Simulation summary

Sc2In2AlN5 (R3m), at 8 GPa by r2SCAN (remark: without LO-TO splitting) -> maximum zone-center phonon frequency (no LO-TO splitting) 707 1/cm
chalcopyrite ZnGeN$_{2}$, biaxially strained by +1% in the (001) plane, cell otherwise fixed by HSE06 -> calculated smallest valence-to-conduction band gap at the same k-point 2.861 eV [expt.: unstrained ZnGeN2 (orthorhombic, Pna21): band gap = 3.3 eV (direct)]
strontium cadmium oxide (SrCdO₂) (Pnma, #62) by rMGGAC -> electron band mass 0.31 mₑ
Au2BrI (P-421m), +1% uniaxial strain along [110], other dimensions held by rVV10 (remark: without LO-TO splitting) -> maximum zone-center phonon frequency (no LO-TO splitting) 212 1/cm
cubic Al$_{4}$Lu$_{3}$Y (Im$\bar{3}$m, cubic) by HSE06 -> density of states N(E) averaged over approximately E$_{F}$ ± 0.4 eV 0.355 states/eV per atom, Voigt–Reuss–Hill shear modulus 43.68 GPa, VRH Young's modulus 108.2 GPa, frequency of the highest optical mode at Γ in the computed cell 284.4 1/cm, mixing enthalpy with respect to Pm$\bar{3}$m YAl and Pm$\bar{3}$m LuAl 2.812 meV/atom, isotropic Poisson ratio (VRH) 0.239
tetragonal GaRh$_{2}$Ti (P4/mmm, tetragonal) by r2SCAN -> ΔE$_{f}$ -0.81 eV per atom
tetragonal GaAlBaTe$_{4}$ (P$\bar{4}$2m, tetragonal) by PBEsol -> lowest zone-center optical phonon frequency (negative if imaginary) 27.95 1/cm
rhombohedral SrB$_{2}$PtO$_{6}$ (R$\bar{3}$, rhombohedral) by r2SCAN -> lowest zone-center optical phonon frequency (negative if imaginary) 120.6 1/cm, ⟨ε$_{∞}$⟩ 4.102, long-wavelength index of refraction (isotropic average) 2.025, n$_{e}$ − n$_{o}$ -0.357
RbK4CuO2S (P4/mmm) by MACE-MPA-0 (machine-learned potential) -> Voigt–Reuss–Hill shear modulus 8.20 GPa, VRH Young's modulus 21.87 GPa, c$_{11}$ 40.48 GPa, c$_{12}$ 6.75 GPa, c$_{13}$ 11.92 GPa, c$_{33}$ 60.09 GPa
rhombohedral ordered Zn$_{0.2}$Cd$_{0.8}$Se (R3m, rhombohedral) by PET-MAD-S 1.6 (machine-learned potential) -> lowest zone-center optical phonon frequency (negative if imaginary) 25.01 1/cm, directionally averaged lattice thermal conductivity κ$_{L}$ at 300 K 4.809 W/mK, 300 K lattice thermal conductivity (LTC) transverse to the c axis 4.808 W/mK, average κ$_{L}$ at 300 K (isotopically pure) 4.902 W/mK
rhombohedral Ni$_{3}$C, +2.4% (0001) biaxial strain by MACE-MPA-0 (machine-learned potential) -> E$_{strained}$ − E$_{unstrained}$ 9.938 meV/atom, mean in-plane stress σ$_{∥}$ (positive = tensile) 6.419 GPa
triclinic SnMnF$_{6}$ (P$\bar{1}$, triclinic) by r2SCAN -> calculated bandgap 2.19 eV